DFT results

Compound & Symmetry & Case & Theory & DOS within ~0.2 eV of E$_{F}$ [states/eV per atom] & DOS spin polarization near E$_{F}$ [%] & Largest local magnetic moment (spin contribution) [Bohr magnetons] \\
\hline
cubic CmPt$_{2}$ & Fd$\bar{3}$m, No. 227 & +1% uniaxial deformation along [111] & WC & 0.507 & -5.39 & 6.653 \\